Computed values

formula  case  functional  remark  result
amorphous InGaZnO4 quenched at 270 K/ps  O atom (bonded to 1 In, 1 Ga and 1 Zn; 3.11 Å from the defect) at an O vacancy (charge +2; the missing O was bonded to 2 In and 1 Ga; nearest metals Ga at 2.1 Å, In at 2.4 Å, In at 2.8 Å, Ga at 3.5 Å and In at 3.8 Å)  r2SCAN  not checked against measurements; a learned potential made the glass; includes a lasting rearrangement of the glass; without the cell's charged background, about 0.2 eV higher per unit of positive charge; with the core hole its sign may differ  initial-state oxygen 1s core-electron binding energy minus its mean value in the film without defects -0.14 eV; change in the atom's initial-state O 1s binding energy on introducing the defect 0.01 eV
α-cristobalite SiO2(101) with 4.9 single silanols per nm²  reaction O-SiCl3* + H2O + H2O → O-SiCl2(OH)* + HCl + H2O (co-reactant's ligand exchange; following O-H* + SiCl4 → O-SiCl3* + HCl; the grafted Si is bonded to one O of the surface), 1.63 nm² cell  ωB97M-V//r2SCAN+rVV10  not checked against measurements  coadsorption energy of the two molecules prior to reaction (negative when bound) -1.37 eV; E(separated products) − E(separated reactants) -0.12 eV; reaction energy at the most stable site found, from separated reactants to separated products -0.46 eV; reaction energy from separated reactants to adsorbed products, before desorption -0.98 eV; total desorption energy of the two gaseous products 0.87 eV